Calculated properties

According to r2SCAN+rVV10, hexagonal LaPo (lanthanum polonide) (P-6m2, #187) has a net spin moment of 0.45 μB per atom. According to DFT-r2SCAN, rhombohedral BaKO6TaTi (R3m, #160) has a net spin moment of 0.00 μB per atom. According to r2SCAN+rVV10, NaInSe2 (R-3m) has a net spin moment of 0.00 μB per atom. According to r2SCAN+rVV10, trigonal NaScSe2 (P3m1, #156) has a net spin moment of 0.00 μB per atom. At the r2SCAN+D4 level, LiP (P3221) shows a net spin moment of 0.00 μB per atom. According to r2SCAN+rVV10, ThCr2Si2-type SrCo2P2 (I4/mmm) (remark: the magnetic order is undecided) has a net spin moment of 0.22 μB per atom. According to DFT-r2SCAN, KSn2As2 (R-3m) has a net spin moment of 0.00 μB per atom. At the rev-vdW-DF2 level, rhombohedral HLiNb2O4 (R-3m, #166) shows a net spin moment of 0.00 μB per atom. According to DFT-r2SCAN, HfBi2 (I4/mcm) has a net spin moment of 0.00 μB per atom. According to r2SCAN+rVV10, monoclinic BrClFRb (Cm, #8) has a net spin moment of 0.00 μB per atom. At the DFT-r2SCAN level, trigonal AsCTaTi (P-3m1, #164) shows a net spin moment of 0.00 μB per atom. According to r2SCAN+rVV10, Ta2O3(C2O4)2 (Cmmm) has a net spin moment of 0.00 μB per atom. According to r2SCAN+D4, orthorhombic Bi2Se3 (Pnma) has a net spin moment of 0.00 μB per atom. At the r2SCAN+rVV10 level, CaPb2WO6 (R3) shows a net spin moment of 0.00 μB per atom. According to DFT-r2SCAN, Zn6Ge3Se5S7 (P2221) has a net spin moment of 0.00 μB per atom. At the r2SCAN+rVV10 level, cubic AtCu (F-43m, #216) shows a net spin moment of 0.00 μB per atom. According to DFT-r2SCAN, CsLiThTe3 (Cmcm) has a net spin moment of 0.00 μB per atom. According to DFT-r2SCAN, rhombohedral C2Na2O6Zn (R-3, #148) has a net spin moment of 0.00 μB per atom. At the r2SCAN+rVV10 level, trigonal BCl3F4Sn2 (P31m, #157) shows a net spin moment of 0.00 μB per atom. At the r2SCAN+rVV10 level, LiSbS2 (C2/m) shows a net spin moment of 0.00 μB per atom. According to DFT-r2SCAN, tetragonal AgAlH4 (I-4, #82) has a net spin moment of 0.00 μB per atom. According to DFT-r2SCAN, tetragonal BaCdIn2Pb (I4mm, #107) has a net spin moment of 0.00 μB per atom. According to HSE06+D3, monoclinic I4KSb (C2/m, #12) has a net spin moment of 0.00 μB per atom. At the r2SCAN+rVV10 level, graphane (CH) (P-3m1, #164) shows a net spin moment of 0.00 μB per atom. According to r2SCAN+rVV10, tetragonal ZnTe (zinc telluride) (P42/mnm, #136) has a net spin moment of 0.00 μB per atom. At the DFT-r2SCAN level, orthorhombic Ga2Rh2Sr (Fddd, #70) shows a net spin moment of 0.00 μB per atom. At the r2SCAN+rVV10 level, orthorhombic Cs2O3Sn2 (Pnma, #62) shows a net spin moment of 0.00 μB per atom. According to DFT-HSE06, tetragonal La2O2Pt (I4/mmm, #139) has a net spin moment of 0.00 μB per atom. At the optB86b-vdW level, rhombohedral Cl6Cu2Ir (R-3, #148) shows a net spin moment of 0.00 μB per atom. At the DFT-HSE06 level, γ-triphosphorus pentanitride shows a net spin moment of 0.00 μB per atom. According to DFT-r2SCAN, monoclinic KIO3 (potassium iodate) (Cm, #8) has a net spin moment of 0.00 μB per atom. At the DFT-r2SCAN level, Ag2TaVO6 (R3) shows a net spin moment of 0.00 μB per atom.